Calculations on the gas-phase ion-pair formation e⁻ + SiCpMe2 → SiCpMe⁺ + CH3⁻ + e⁻ with r2SCAN-D4//ωB97X-D3(BJ) (remark: not checked against measurements) yield a thermochemical threshold at 0 K of 9.20 eV.

With CCSD(T)//ωB97X-D3(BJ), we obtain for the gas-phase dissociative ionization e⁻ + IrHF3 → IrF3⁺ + H + 2 e⁻ (remark: not checked against measurements; includes a large, rough spin-orbit shift; a ground state's spin is unsure) a thermochemical threshold at 0 K of 13.32 eV.

With B2GP-PLYP-D3(BJ)//ωB97X-D3(BJ), we obtain for the gas-phase dissociative ionization e⁻ + WFCl3 → WFCl2⁺ + Cl + 2 e⁻ (remark: not checked against measurements; a ground state's spin is unsure) a thermochemical threshold at 0 K of 12.06 eV.

Calculations on the gas-phase dissociative electron attachment e⁻ + AlMeI → AlI + CH3⁻ with r2SCAN-D4//ωB97X-D3(BJ) (remark: not checked against measurements) yield a thermochemical threshold at 0 K of 1.78 eV.

With r2SCAN-D4//ωB97X-D3(BJ), we obtain for the gas-phase ion-pair formation e⁻ + IrI → Ir⁺ + I⁻ + e⁻ (remark: not checked against measurements; a ground state's spin is unsure) a thermochemical threshold at 0 K of 8.60 eV.

With ωB97M-V//ωB97X-D3(BJ), we obtain for the HfCl3⁻ + NSi2H6 channel of dissociative attachment to HfCl3(NSi2H6) in the gas phase (remark: not checked against measurements) a thermochemical threshold at 0 K of 3.68 eV.

Calculations on the gas-phase dissociative electron attachment e⁻ + AlMe2(NEt2) → AlMe2⁻ + NEt2 with r2SCAN-D4//ωB97X-D3(BJ) (remark: not checked against measurements) yield a thermochemical threshold at 0 K of 3.00 eV.

With r2SCAN-D4//ωB97X-D3(BJ), we obtain for the gas-phase ion-pair formation e⁻ + CHFBr → CHBr⁺ + F⁻ + e⁻ (remark: not checked against measurements) a thermochemical threshold at 0 K of 10.61 eV.